Simulation summary

[DFT-r2SCAN] tetragonal Pb4SnTe5 (#139): formation energy = -0.46 eV per atom
[PET-OMAD-S (machine-learned potential)] MoSi2-type Ti2Pd (I4/mmm) (remark: without LO-TO splitting): highest zone-center phonon = 310 cm⁻¹
[DFT-PBEsol] cubic AuCu (#198): calculated band gap = 0.00 eV
[rVV10] H2Sb2ZrO6 (P-3m1) (remark: doubtful: it relaxed to a cell whose proportions differ from the given one's by over 8%): lowest optical phonon at the zone centre (negative if imaginary) = -105.2 cm⁻¹
[r2SCAN+rVV10] orthorhombic BN (#42), shear strain of +1.5% between the [100] and [010] directions: mean distance to the nearest neighbour = 1.443 Å, shortest distance from N to its first shell of neighbours = 1.443 Å, longest distance from N to its first shell of neighbours = 1.444 Å
[DFT-HSE06] monoclinic Ga2InB2P5 (#8): calculated band gap = 0.87 eV
[DFT-PBEsol] In4Al2As3P3 (P3m1): bulk modulus = 66 GPa
[DFT-HSE06] ZrIrAgAl (F-43m): volume = 16.8 Å³ per atom